DFT results

Compound & Symmetry & Functional & PBEsol orbital moment on the atom with the largest magnetic moment [Bohr magnetons] \\
\hline
tetragonal iron hemiboride & I4/mcm & PBEsol with spin-orbit coupling in second variation & 0.051 \\